Computed values

r²SCAN+rVV10 predicts that IrTe2S6 in C2/m has a formation energy of -0.10 eV atom⁻¹.
r2SCAN gives BaCuCO3F2 in Pbcm a net magnetization of 0.12 Bohr magnetons per atom.
r2SCAN predicts that Al2Sc4Y in R-3m has a reflectivity (450 nm) of 52 %, a reflectivity (550 nm) of 55 %, a reflectivity (633 nm) of 51 % and a reflectivity (650 nm) of 50 %.
r2SCAN gives Ga4Pd6Sr in P-6m2 a real dielectric function ε_1(633 nm) of -5.2 and an imaginary permittivity ε″ at 633 nm of 16.